Computed values

monoclinic HfO2, N-for-O substitution, oxygen site having 3 hafnium neighbours, mean distance 2.08 Å, excess of spin-up over spin-down worth 0 μB at charge +5 and 1 μB at charge +4 | HISS (remark: it has rearranged away from the named sites; an unsure charge correction; the host also self-traps holes; such barriers missed their lab check, and real ones can be far lower) | hole capture barrier E_b (classical, CCD, initial charge state q = +4): 0.08 eV | hole capture barrier from Marcus theory (initial charge state +4): 0.08 eV
wurtzite GaN (#186), Pt-for-Ga substitution, total spin moment of 3 μB in the 0 charge state and 2 μB in the -1 charge state | HSE06 (remark: the carrier changes its orbital on the way; from an extrapolated curve; such barriers missed their lab check, and real ones can be far lower) | classical e⁻ capture barrier (CCD curve crossing, q_initial = 0): 0.02 eV
β-SiC, Ni-for-Si substitution, total spin moment of 2 μB in the 0 charge state and 3 μB in the -1 charge state | DD-r²SCAN (remark: from an extrapolated curve; such barriers missed their lab check, and real ones can be far lower) | hole capture barrier E_b (classical, CCD, initial charge state q = -1): 0.66 eV
diamond-cubic Ge (Fd-3m), S on Ge's site, net spin 1 μB at charge +1 and 0 μB at charge 0 | HSE06 (remark: it has rearranged away from the named sites; one vibration describes it poorly; such barriers missed their lab check, and real ones can be far lower) | hole capture barrier E_b (classical, CCD, initial charge state q = 0): 0.03 eV